Computed values

We ran r2SCAN ΔSCF on r2SCAN+rVV10 geometries on a surface Al atom (bonded to 3 N, and to Co of the adsorbate; 0.1 Å above the adsorbate-free surface's top heavy atom) beside reacted dicobalt hexacarbonyl tert-butylacetylene (rearranged) on bare AlN(10-10) (coverage 0.59 per nm²) (remark: its lab check passed, but had no case like this; other products may be lower) and found that its core-level Al 2p3/2 binding-energy shift (relative to the substrate's own line) is 1.01 eV, its initial-state part of the Al 2p3/2 shift (relative to the substrate's own line) is 1.28 eV and its final-state (screening) part of the Al 2p3/2 shift (relative to the substrate's own line) is -0.27 eV. We ran r2SCAN ΔSCF on r2SCAN+rVV10 geometries on a surface Al atom (bonded to 4 O, and to O of the adsorbate; 1.6 Å below the adsorbate-free surface's top heavy atom) beside intact adsorbed acetic acid on (0001) face of alpha-phase Al2O3, hydroxylated to 5.1 terminally bound and 5.1 bridge-bonded OH per nm² (coverage 0.73 per nm²) (remark: a bond of the surface opens) and found that its core-level Al 2p3/2 binding-energy shift (relative to the substrate's own line) is 0.71 eV, its initial-state part of the Al 2p3/2 shift (relative to the substrate's own line) is 0.36 eV and its final-state (screening) part of the Al 2p3/2 shift (relative to the substrate's own line) is 0.35 eV.